Computed values

[LAK on r2SCAN geometries] In-Ga-Zn oxide (amorphous, 1:3:6 metal atomic ratio), Ga atom (bonded to 4 O at 1.83 to 1.87 Å) (the higher in coupling of 2 such), defect-free, quenched sample 7 (remark: such values missed their lab check; a learned potential made the glass): nuclear quadrupole coupling constant C_Q of ⁷¹Ga = 10.7 MHz
[optB88-vdW//rev-vdW-DF2] H transfer to the surface (Si2H6* → SiH3SiH2* + H*) on the Si-terminated Mo3Si(110) slab with a preadsorbed Br layer of 7.4 atoms nm⁻², 1.35 nm² cell (remark: the same calculation in rev-vdW-DF2 missed its lab check on clean surfaces' barriers; the layer rearranges into a higher form than its reference, and a lower one may exist; an adsorbed state may be short-lived): reverse activation barrier from the separately adsorbed products = 0.72 eV
[LAK on r2SCAN geometries] amorphous In2O3, In atom (bonded to 6 O at 2.13 to 2.28 Å), defect-free, quenched sample 6 (remark: such values missed their lab check, which had only other elements; a learned potential made the glass): C_Q (e²qQ/h) of ¹¹⁵In = 132 MHz
[r2SCAN] beta-Si3N4 [P63/m], Hf on Si's site next to Mg on Si's site, net spin 1 μB at charge +1 and 0 μB at charge 0, in a metastable form at charge 0 (remark: one charge would lose its carrier to a band; depends on the cell's size; this method missed its lab check): ε(+1/0) − E_v = -0.10 eV, E_c − ε(+1/0) = 5.09 eV
[harmonic transition-state theory on rev-vdW-DF2] the reaction Ru(EtCp)(dmpd)* → Ru(dmpd)* + (EtCp)* on Ru(10-15) precovered with 5.9 NH per nm², 1.69 nm² cell, dmpd: 2,4-dimethylpentadienyl (remark: this method missed its lab check on clean surfaces' barriers; the barrier may be far too high, as the path may not begin at the reactant's lowest pose; the saddle has no imaginary mode on a rigid slab; the layer rearranges into a higher form than its reference, and a lower one may exist; the search may have missed a lower arrangement of the layer; may be too fast, as any rise to the separated fragments isn't counted): log10 of the unblocked reaction probability per gas-surface encounter at 300 °C (no blocking by the layer) = 0.0
[r2SCAN] tantalum(III) nitride [Fm-3m], freestanding nanowire (growth direction [100], diameter 0.43 nm), 6 atoms per repeat, as Ta3N3 (remark: this method missed its lab check on elements' work functions): workfunction ϕ = 3.74 eV
[r2SCAN+rVV10//rev-vdW-DF2] atomic O adsorbed on Mo(110) precovered with 1.8 CH2CHCHCH2 per nm², 1.12 nm² cell (remark: the same calculation in rev-vdW-DF2 missed its lab check on clean surfaces; the layer has a lower arrangement that the search missed): formation energy w.r.t. H2O(g) + H2(g) = -2.08 eV, ΔE_ads relative to the clean surface (positive = weaker adsorption) = -0.16 eV
[r2SCAN] moly disilicide [I4/mmm], cleavage along a (001) plane decorated with C interstitials, C11b structure, 2.44 C per nm² or 1 per 4 primitive cells of the plane, neutral cell, cut between atomic planes 1.33 Å apart, with Si outermost on both sides: cleavage stress σ at an opening of 2.2 Å (unrelaxed) = 3.32 GPa
[r2SCAN] missing O atom near the interface of a SiO2 film on Si(001), 3.1 Å into the amorphous SiO2 from interface 2, at a site bonded to 2 Si (remark: one site in one model; one charge is only metastable; its rebonding leaves an atom further out short of a bond; the defect moves or rebonds away from this site; the same calculation in HSE06 missed its lab check): trap energy E_T − E_V for the 0/-1 transition, referenced to the Si valence band = 2.41 eV
[r2SCAN+rVV10] germanium (100) surface in the 2×1 reconstruction with one hydrogen atom at each end of every dimer, etch step (*Ge)2(*GeH)Ge(OH) + HF(g) → (*Ge)2GeF(OH) + *GeH2 (HF breaking the Ge-Ge dimer bond), 1.28 nm² cell (remark: its k-points omit Γ, so the gap may be too wide): E_HOMO (slab, before reaction, vs. vacuum) = -4.93 eV, lowest unoccupied level of the slab relative to the vacuum level before reaction = -3.55 eV
[HSEsol] m-hafnium(IV) oxide, Hf-site Y neighboring interstitial H, in its lowest form at each charge (remark: the pair may not be bound; not checked against measurements): lowest principal value of the elastic dipole tensor for q = -2, E_F = E_VBM (positive = expansive) = 8.5 eV, middle principal elastic dipole moment at charge -2, Fermi level at VBM (sign convention: positive expands the crystal) = 14.0 eV, largest elastic dipole eigenvalue at charge -2, Fermi energy at the valence-band maximum (positive if the lattice expands) = 20.5 eV
[optB86b-vdW on r2SCAN geometries] ditantalum carbide [P-3m1], Ta-site Nb, rich limits set by the pure elements or spontaneous vacancies, ignoring other compounds (remark: not checked against measurements): solution energy of Nb under Ta-rich conditions, relative to bulk Nb = 0.16 eV, solution energy of Nb under C-rich conditions, relative to bulk Nb = -0.83 eV
[LAK on r2SCAN geometries] amorphous In-Ga-Zn oxide (In:Ga:Zn = 1:2:1), In atom (bonded to 6 O at 2.10 to 2.35 Å), defect-free, quenched sample 5 (remark: such values missed their lab check, which had only other elements; a learned potential made the glass): C_Q (e²qQ/h) of ¹¹⁵In = -197 MHz
[r2SCAN+rVV10] Si(001)-(2×1):H surface (termination intact outside the sites involved), gain peak (mostly the umbrella of CH3 bonded to Si) in the infrared difference spectrum (after less before, reacting groups only, field normal to the surface, 20 cm-1 line width) of the step SiH3CH3(g) → SiH3* + CH3* (at the two atoms of one dimer (bare Si and bare Ge)), 2.4 nm² cell (remark: the product may have lower forms): harmonic wavenumber = 1251 cm⁻¹
[PBEsol ΔSCF on HSE06 geometries] Si(001) with an overlayer of Si2N2O, O atom (bonded to 2 Si at 1.59 to 1.60 Å with an angle of 120°; 3.8 Å from the defect's centre; 4.0 Å into the amorphous Si2N2O from the interface) at an N vacancy (charge +1; 0.7 Å into the amorphous Si2N2O from the interface) in a stack (remark: atoms' shifts narrowly missed their lab check; one small model of the interface; atoms move off their sites): O 1s binding energy shift relative to the average inside the defect-free amorphous Si2N2O = 0.71 eV, initial-state O 1s CLS vs. the mean line of the defect-free a-Si2N2O interior = 0.56 eV, ΔBE(O 1s), final-state component, w.r.t. avg. BE inside defect-free a-Si2N2O = 0.15 eV
[r2SCAN+rVV10] amorphous SiOCN with 11% H (modelled as Si40O40N18C10H14), reaction Si-N + HBr → Si-Br + H-N of one molecule with one Si-N bond, at one 1.75 Å bond picked for a low transition state and for a low product, with the attacked Si bonded to 2 O and 2 N, and the leaving N to 3 Si at angles of 125° and 126° to the bond (remark: the glass is a bond-switching model): ΔE_ZPE (free gas + empty glass → pre-reactive complex) = 0.03 eV, zero-point contribution to the energy of reaction (referenced to the isolated molecule and pristine glass) = 0.16 eV
[binary-encounter-Bethe (BEB) theory on Hartree-Fock orbitals with an ωB97M-V threshold] gaseous Bi(SiH3), name: (silyl)bismuth (remark: this method missed its lab check): maximum of the total ionization cross section σ_ion(E) for electron collisions = 10.5 Å²
[HSE06 ΔSCF on r2SCAN+rVV10 geometries] (101) surface of α-cristobalite SiO2 bearing 2.4 trimethylsiloxy and 2.4 OH groups per square nanometer, C atom (in a molecule with no bond to the surface; bonded to H, C and N; 0.2 Å above the adsorbate-free surface's top heavy atom) of intact adsorbed imidazole, coverage 0.61 per nm² (remark: not checked against measurements; one of several forms of this termination): core-level C 1s binding-energy shift (relative to C bonded to H, C and N in gaseous imidazole, 1.37 and 1.37 Å from its heavy neighbours) = -0.45 eV
[HSE06 on r2SCAN geometries] amorphous gallium-zinc oxide (1:2 Ga:Zn), Zn atom (neighbours O at 1.87 and 1.88 Å; nearest metal Zn at 2.59 Å; 2.51 Å from the defect) at an O vacancy holding one H (charge 0; as H on metal; the missing O was bonded to 1 Ga and 3 Zn; nearest metals Ga at 2.0 Å, Zn at 2.0 Å, Zn at 2.5 Å, Zn at 2.5 Å and Zn at 2.8 Å) (remark: a learned potential made the glass; this form is never the stable one in HSE06): s-projected atomic spin population (PAW sphere) = 0.072 electrons, p contribution to the atom's net spin in its projector augmented-wave (PAW) sphere = 0.062 electrons, l = 2 spin population in the atom's PAW augmentation sphere = 0.015 electrons
[r2SCAN on HSE06 geometries] rutile germanium(IV) oxide [P42/mnm], Ge-site Rh, charge +1, spin 1, about D2h symmetry, nucleus: Ge with 6 O at 1.87 to 1.95 Å, 3.47 Å from the atom with the most spin, mean of 4 alike: ⁷³Ge quadrupolar coupling constant = 17.9 MHz, spin density integrated over the atom's Voronoi cell = -0.002 electrons
[PBEsol on HSE06 geometries] amorphous InGaZnO4 with an amorphous SiO2 overlayer (model #2), O vacancy with added 2 H (charge +2; 1.1 Å into the amorphous SiO2 from the interface; nearest its centre are H at 1.3 Å, In at 1.4 Å and O at 1.6 Å) in a stack (remark: atoms' shifts narrowly missed their lab check; one small model of the interface): defect-induced initial-state ΔE_B(O 1s) for one atom at a distance of 2.6 Å from the defect center = 1.60 eV, defect-induced O 1s core-level binding energy shift (initial-state approximation, single atom at 3.1 Å from the defect centre, lower-valued of 2 groups there) = 0.97 eV, defect-induced ΔE_B(O 1s) (initial state, one atom 3.1 Å from the defect center, higher of 2 distinct values there) = 1.53 eV, defect-induced initial-state ΔE_B(O 1s) for one atom at a distance of 3.3 Å from the defect center = 0.72 eV, defect-induced initial-state ΔE_B(O 1s) for one atom at a distance of 3.4 Å from the defect center = 2.03 eV, defect-induced initial-state ΔE_B(O 1s) for one atom at a distance of 3.6 Å from the defect center = 1.01 eV
[rev-vdW-DF2 with HSE06 band edges] zinc-blende ZnSe [F-43m], Zn-site Er, with the pure elements as reservoirs (remark: the guest's 4f shell is frozen; not checked against measurements): formation energy (E_F = E_g/2) = -1.45 eV, most stable charge state with the Fermi level at midgap = 1 e
[r2SCAN ΔSCF on r2SCAN+rVV10 geometries] bare AlN(10-10) surface, B atom (in B2H6; bonded to 4 H, and to Al of the surface) of reacted B2H6 (rearranged), coverage 1.08 per nm² (remark: not checked against measurements; other products may be lower): ΔBE(B 1s) vs. B bonded to 4 H and B in B2H6(g) = -2.45 eV, initial-state B 1s CLS vs. B with 4 H and one B as nearest neighbors in B2H6 vapor = -0.33 eV, B 1s final-state shift vs. B with 4 H and one B as nearest neighbors in B2H6 vapor = -2.12 eV
[ωB97X-D3(BJ)] gas-phase silylation Ru(C2H5)Cp(CO)2 + SiH2Cl2 → Ru(SiHCl2)Cp(CO)2 + C2H6: length of the reacting Ru–C bond in the first reactant = 2.13 Å, Mayer bond order in reactant 1 of the Ru–C bond involved in the reaction = 0.91, Hirshfeld charge of Ru in the first reactant = 0.33 e, H–Si bond length (reacting bond, second reactant) = 1.47 Å, Mayer's bond order for the reacting hydrogen-silicon bond in the second-listed reactant = 0.94